Simulation summary

At the mBEEF level, HfTiCu<sub>3</sub> (#129) (remark: doubtful: it includes the strain energy of another functional's geometry) shows a formation energy of -0.16 eV per atom.

According to SCAN, OsTlO<sub>3</sub> (#148) (remark: doubtful: it includes the strain energy of another functional's geometry) has a formation energy of -0.93 eV per atom.

At the r2SCAN+rVV10 level, Sn<sub>2</sub>Ge<sub>2</sub>SeS<sub>5</sub> (#4) shows a volume of 25.0 Å³ per atom.

According to r2SCAN-L, a neutral O vacancy (next to 2 Ru) in Ba<sub>3</sub>Ru<sub>2</sub>ZnO<sub>9</sub> (#164) (supercell of 30 atoms) (remark: doubtful: the average over energy may be far from the value at the Fermi level itself, and can even change the other way) has a density of states within about 0.4 eV of the Fermi level of 0.675 states/eV per atom.

According to hybrid DFT (HSE06), Sc<sub>6</sub>IrCo<sub>5</sub> (#65) has a density of states within about 0.4 eV of the Fermi level of 0.350 states/eV per atom, a spin polarisation near the Fermi level of -12.97 % and a largest spin moment on one atom of 1.439 μB.

At the DFT (r2SCAN) level, a neutral O vacancy in SrRuO3 (R-3c) (30-atom cell) shows a largest shift of a host atom of 0.222 Å.

At the HSEsol level, the (100) ZrRh<sub>2</sub> surface (#62) (thickness t = 5.5 Å) shows a calculated band gap of 0.00 eV.

According to DFT (r2SCAN), C substituting for O (site 3 of 3) in CaV2O6 (C2/m) (1 in 18) has a net spin moment of the cell of 2 μB.

At the mBEEF level, a neutral Ti vacancy in Zr<sub>2</sub>Ti<sub>2</sub>Se<sub>5</sub>Te<sub>3</sub> (#1) (36-site supercell, all Δμ = 0 relative to the elemental phases) (remark: doubtful: it includes the strain energy of another functional's geometry) shows a formation energy of 4.83 eV.

According to DFT (r2SCAN), substitutional Mo on the Ta site (site 1 of 2) in ordered Ta<sub>0.375</sub>Nb<sub>0.625</sub>N (#187) (Mo doping level: 11.1%) has a density of states within about 0.4 eV of the Fermi level of 0.158 states/eV per atom.

At the DFT-PBEsol level, Pb substituting for Al in Ce3AlN (Pm-3m) (1 in 7) shows a density of states within about 0.4 eV of the Fermi level of 2.716 states/eV per atom, a spin polarisation near the Fermi level of 35.09 %, a net spin moment of the cell of 13.03 μB and a largest spin moment on one atom of 0.481 μB.

According to BEEF-vdW, Zn substituting for Rh in Rh (Fm-3m) (1 in 27) has a density of states within about 0.4 eV of the Fermi level of 1.559 states/eV per atom.

At the PET-OMAD-S (machine-learned potential) level, a neutral Zr vacancy (site 2 of 2) in Zr<sub>2</sub>Ti<sub>3</sub>NbN<sub>6</sub> (#25) (48-site supercell, all Δμ = 0 relative to the elemental phases) shows a formation energy of 3.51 eV.

At the MVS level, Mg<sub>2</sub>ZrO<sub>4</sub> (#12) shows an electron effective mass of 0.91 electron masses.

According to DFT (r2SCAN), V3W5 (Im-3m) has a density of states within about 0.4 eV of the Fermi level of 0.626 states/eV per atom.

At the DFT (r2SCAN) level, a neutral vanadium vacancy (site 1 of 3) in HfTa<sub>2</sub>V<sub>3</sub>C<sub>6</sub> (#99) (supercell of 48 atoms) shows a density of states within about 0.4 eV of the Fermi level of 0.370 states/eV per atom.

At the optB86b-vdW level, the (110) surface of La2AuCu (Pmn21) (7.9 Å film) (remark: doubtful: it includes the strain energy of another functional's geometry) shows a surface energy of 1.12 J/m².

At the GW (G₀W₀@r2SCAN) level, substitutional Bi on the Ca site in CaAl<sub>2</sub>O<sub>4</sub> (#11) (site fraction 1/4) shows a calculated gap between filled and empty levels of 2.756 eV.

According to hybrid DFT (HSE06), a neutral Y interstitial in Ba3YNb2O9 (P-3m1) (30-atom cell, from the pure elements) (remark: doubtful: it includes the strain energy of another functional's geometry) has a formation energy of 5.66 eV.

At the DFT (LDA) level, a sheet of Cu2TeBr6 (R-3) (2 layers) shows an electron affinity of 4.70 eV.

At the r2SCAN+rVV10 level, the (010) LaScNiS<sub>3</sub> surface (#11) (thickness t = 7.5 Å) shows a surface energy of 1.15 J/m².

According to DFT (r2SCAN), the (100) surface plane of CeRu2P2 (I4/mmm) (slab thickness = 4.0 Å) has a work function of 4.09 eV.

At the HSEsol level, the (11-20) CoAuIn surface (#156) (thickness t = 6.7 Å) shows a magnetic moment of 0.61 μB per atom.

At the DFT (r2SCAN) level, the (100) Mn<sub>2</sub>CrCGe surface (#140) (thickness t = 5.2 Å) (remark: doubtful) shows a work function of 4.06 eV.